Calculated properties

hybrid DFT (HSE06) gives the (110) surface of Ag2Ga2Te3S in C2 (ending in Ag over Te, from the bulk band edges) an ionisation energy of 5.5 eV.

DFT (r2SCAN) gives the (100) surface of Nb2FeB2 in P4/mbm (ending in half a plane of Fe over B) a specific surface energy of 3.3 J/m2.

DFT (r2SCAN) predicts that the (1 1 2) La2Pd4InGa3 surface in P-4m2 (Ga-terminated, with Pd beneath) has a shift of the outer Ga atoms toward the vacuum, relative to the slab midplane of -0.18 Å.

r2SCAN+rVV10 with HSE06 band edges predicts that chromium on the indium site in InP (in the growth that favours it most) has a formation energy in the +1 charge state with the Fermi level at the valence band maximum of 1.18 eV, a formation energy in the 0 charge state with the Fermi level at the valence band maximum of 1.60 eV, a formation energy in the -1 charge state with the Fermi level at the valence band maximum of 2.66 eV and a formation energy in the -2 charge state with the Fermi level at the valence band maximum of 4.43 eV.

r2SCAN+rVV10 predicts that the (1 0 1) chalcopyrite CdSnAs2 surface (Cd-terminated, with As and Sn beneath) has a vacuum work function of 4.9 eV.

r2SCAN+rVV10 predicts that the (1 1 0) Cu(BF4)2 surface in C2/m (F-terminated, with F and B beneath) has a shift of the outer F atoms toward the vacuum, relative to the slab midplane of 0.01 Å.

r2SCAN+rVV10 gives the (0 1 0) KAl2Br7 surface in P2_1/c (terminated by 2 Br, with KBr2 beneath) a specific surface energy of 0.1 J/m2.

r2SCAN with HSE06 band edges predicts that a silicon vacancy in Bi12SiO20 in I23 (remark: further charges may be stable) has a (2+/+) charge transition level above the VBM of 0.28 eV, a (2+/+) charge transition level below the CBM of 3.32 eV, a (+/4-) charge transition level above the VBM of 1.27 eV and a (+/4-) charge transition level below the CBM of 2.34 eV.

r2SCAN with HSE06 band edges gives fluorine on the sulfur site in Mg3HgS4 in P-43m a zero-phonon line energy E_ZPL for capture of a hole by the defect with charge -1 of 1.95 eV, a relaxation energy E_rel (hole capture, initial charge -1) of 0.95 eV, an avg. phonon energy (h⁺ capture at q = -1) of 21 meV, a classical hole capture barrier from the configuration coordinate diagram (initial charge -1) of 0.27 eV, a peak emission energy Eem for hole capture at charge -1 (if radiative) of 1.00 eV and a PL FWHM (300 K, hole capture, initial charge -1) of 0.54 eV.

DFT (r2SCAN) gives the (10-11) Hf6InN surface in R-3 (terminated by half a layer of In, with Hf beneath) a vacuum work function of 3.8 eV.

hybrid DFT (HSE06) gives the (100) surface of C4H4BrCsN2O3 in P21/c (ending in Br over CsO, from the bulk band edges) an E_vac − E_CBM of 2.2 eV.

DFT (r2SCAN) gives the (001) surface of CaYPt4Si4 in P4mm (ending in Ca over Pt and, on the other side, ending in Si over 2 Pt, Si and Y) an average surface energy of 1.38 J/m2 and a half the trace of the mean surface stress tensor (tensile positive) of -0.1 N/m.

DFT (r2SCAN) gives the (201) surface of Y2Be2GeO7 in P-421m (ending in half a plane of O over half a plane of O and O, from the bulk band edges) an E_vac − E_CBM of 1.6 eV.

hybrid DFT (HSE06) predicts that the rubidium self-interstitial in Cs2Rb3Br5 in C2/m has a (+/0) charge transition level above the VBM of 4.99 eV and a (+/0) charge transition level below the CBM of 0.21 eV.

hybrid DFT (HSE06) gives interstitial O in TiSn3O8 in Immm (remark: further charges may be stable) a (0/2-) charge transition level above the VBM of 2.76 eV and a (0/2-) charge transition level below the CBM of 1.02 eV.

DFT (r2SCAN) gives the (110) surface of Sr4RhTaO8 in Cmmm (ending in half a plane of Rh over Sr) a shift of the outer Rh atoms toward the vacuum, relative to the slab midplane of -0.42 Å.

DFT (r2SCAN) gives the (0001) CaIr2P2 surface in P3_221 (terminated by half a layer of CaIr, with P beneath) a specific surface energy of 1.6 J/m2.

r2SCAN with HSE06 band edges predicts that fluorine on the oxygen site in α-ZnP2O6 in C2/c (site 8f at 0.15 0.26 0.19, in the growth that favours it most) has a defect formation energy at mid-gap of 0.60 eV.

DFT (r2SCAN) gives magnesium on the hafnium site complexed with an oxygen vacancy in o-HfO2 in Pca2_1 a metastable (+/0) charge transition level above the VBM of 0.03 eV, a metastable (2-/3-) charge transition level above the VBM of 5.05 eV and a metastable (3-/4-) charge transition level above the VBM of 4.70 eV.

DFT (r2SCAN) gives migration of the tungsten interstitial in θ-Al2O3 in C2/m (doubly positive, unpaired electrons: 2) a barrier to migration in the [0 1 0] direction of 1.10 eV and an activation barrier for 3D migration (upper bound) of 1.95 eV.

hybrid DFT (HSE06) gives the (2 1 0) MgHg3Te4 surface in P-43m (terminated by Hg (out of MgHg), with half a layer of Te, half a layer of Hg and 2 Te beneath, from the bulk band edges) an ionisation energy of 5.3 eV.

r2SCAN+rVV10 predicts that the (1 0 0) surface plane of cotunnite (PbCl2) (Cl-terminated, with Cl and Pb beneath) has a specific surface energy of 0.4 J/m2.

hybrid DFT (HSE06) gives the (1 1 0) MgBeS2 surface in I-42d (S-terminated, with MgBe beneath, from the bulk band edges) an ionisation energy of 6.9 eV.

r2SCAN with HSE06 band edges predicts that a selenium-on-zinc antisite in ZnSe has a (-/2-) charge transition level above the VBM of 1.91 eV and a (-/2-) charge transition level below the CBM of 0.51 eV.

r2SCAN with HSE06 band edges predicts that zirconium on the dysprosium site in Dy2O3 in Ia-3 (site 8a at 0 0 0) (remark: further charges may be stable) has a number of unpaired electrons outside 4f shells in charge state +1 of 0.00 and a number of unpaired electrons outside 4f shells in charge state 0 of 1.

r2SCAN+rVV10 gives the (0 1 0) C6H8Cl2O4Pb2 surface in P2_1/c (Cl-terminated, with Pb beneath) a specific surface energy of 0.3 J/m2.

DFT (r2SCAN) predicts that the (01-12) surface of Ba2Sr6Ca3 in R-3m (ending in Ca over Sr) has a specific surface energy of 0.4 J/m2.

DFT (r2SCAN) gives the (1 0 0) Gd8Sn3O8 surface in C2/m (Sn-terminated, with O beneath and, on the other side, O-terminated, with Gd beneath) an average surface energy of 0.98 J/m2 and a half the trace of the mean surface stress tensor (tensile positive) of 0.1 N/m.

DFT (r2SCAN) predicts that the (0 0 1) Hf2AlGe3 surface in Amm2 (Ge-terminated, with Hf beneath) has an average surface energy of 1.20 J/m2 and a half the trace of the mean surface stress tensor (tensile positive) of 1.9 N/m.

r2SCAN with HSE06 band edges gives carbon on the oxygen site in kotoite (Mg3(BO3)2) (site 4g at 0.25 0.68 0) (remark: further charges may be stable) a number of unpaired electrons per defect of charge +4 of 0.00, a number of unpaired electrons per defect of charge +2 of 0.00, a number of unpaired electrons per defect of charge +1 of 1, a number of unpaired electrons per defect of charge 0 of 0.00, a number of unpaired electrons per defect of charge -1 of 1 and a number of unpaired electrons per defect of charge -2 of 0.00.

r2SCAN with HSE06 band edges predicts that iron on the copper site in SrCu2O4 in I4_1/a (in equilibrium with the phases into which the crystal would decompose) (remark: further charges may be stable) has a formation energy in the +1 charge state with the Fermi level at the valence band maximum of -0.91 eV.

r2SCAN with HSE06 band edges predicts that a niobium vacancy in Sr4AlNbO8 in P2_1/c (remark: further charges may be stable) has a PL band width W(300 K) for electron capture by the -4 state of 0.60 eV.